DFT results

| Crystal | Symmetry | System | Functional | Remark | Net spin moment of the cell [μB] | Largest spin moment on one atom [μB] |
|---|---|---|---|---|---|---|
| SnPb3Se2Te2 | P4mm, No. 99 | point defect V_Te⁰ (next to 6 Pb), 32-atom supercell | r²SCAN+rVV10 | doubtful | 0.118 | 0.018 |
| ferroelectric NbLiO3 | - | point defect Cd_Nb, 1 out of 8 | r2SCAN | - | 3 | 0.752 |
| PbFCl-type BaFI | - | point defect S_F, 1 out of 8 | LDA | - | 0.942 | 0.262 |
| H6AlO4I | C2/c | S substituting for I, 1 in 4 | r2SCAN | - | 1 | 0.587 |
| CrBiF6 | R-3, No. 148 | point defect Cr_i⁰, 32-atom supercell | AM05 | - | 18 | 3.679 |
| MnTi4Se8 | R-3m, No. 166 | point defect As_Se (3-fold site), 1 out of 16 | HSE06 | - | 10.6 | 4.419 |
| MnSrF6 | R-3m, No. 166 | point defect O_F, 1 out of 24 | PBEsol | - | 11 | 2.475 |
| cinnabar-type HgSe | - | point defect Mo_Hg, 1 out of 12 | r²SCAN+rVV10 | doubtful: the moment doesn't fit the electron count, so bands are partly filled on this k-mesh | 2.333 | 1.991 |
| melilite-type CoSr2Ge2O7 | - | point defect Ga_Co, 1 out of 4 | SOGGA | doubtful: the moment doesn't fit the electron count, so bands are partly filled on this k-mesh | 8.962 | 2.492 |
| AgAlTe2 | I-42d | Y substituting for Ag, 1 in 10 | LDA | doubtful: the moment doesn't fit the electron count, so bands are partly filled on this k-mesh | 1.304 | 0.404 |
| scheelite-type VYO4 | I41/a, No. 88 | point defect Te_Y, 1 out of 4 | LDA+U | - | 1 | 0.957 |
| VSr3Si2O8 | P-3m1, No. 164 | point defect v_Sr⁰ (6-fold site), 42-atom supercell | r²SCAN+D3(BJ) | - | 7 | 2.184 |